Simulation summary

LaRhP (I4₁md) (uniaxial [110] strain of -2.4%) was studied in optB88-vdW, where its average volume per atom equals 20.9 Å³ per atom. Within r2SCAN+D4, Cs₂SeI₄ (I4/mmm) is found to have an εs of 6.8. MnFe₂Co₃ (P4/mmm) ((110) in-plane biaxial strain of -1.2%) was studied in MACE-MPA-0 (machine-learned potential) (remark: without LO-TO splitting), where its maximum zone-center phonon frequency (no LO-TO splitting) equals 263 cm-1. Y4Al3N7 (R3m) was studied in DFT-PBEsol, where its heat of formation equals -1.40 eV per atom. GeBi₂Te₄ (R3̄m) (-1.5% strain along the [0001] axis, no transverse cell relaxation) was studied in r2SCAN+rVV10, where its mean NN distance equals 3.022 Å, its min. Bi–1NN distance equals 3.046 Å and its first-shell Bi bond distance (max.) equals 3.248 Å. Within DFT-r2SCAN, CaCoF₆ (R3̄m) is found to have a largest local magnetic moment (spin contribution) of 3.464 μB. Within DFT-PBEsol, MgZrAuZn (F4̄3m) is found to have a heat of formation of -0.45 eV per atom. YHfPt₄Ga₂ (P6̄m2) was studied in DFT-r2SCAN, where its lattice parameter a equals 4.303 Å, its lattice parameter c equals 8.915 Å, its ρ_calc equals 13.79 g/cm^3 and its mean NN distance equals 2.664 Å.